compound & theory & remark & E$_d$ on the upper terrace (hop mechanism) [eV] & activation energy for adatom hopping along the foot of the step [eV] & activation energy for step descent via the exchange mechanism, starting at the upper edge [eV] & Ehrlich–Schwoebel barrier for exchange (step-descent saddle energy minus terrace saddle energy) [eV] \\
\hline
single Rh adatom at an Sn-substituted B-type step of Rh(111), with every second edge atom replaced by Sn & RPBE & the same calculation in r2SCAN+rVV10 missed its lab check on barriers; the adatom is metastable, as it's lower once it enters or rearranges the surface; the added element's arrangement is assumed & 0.166 & 0.569 & 0.092 & 0.045 \\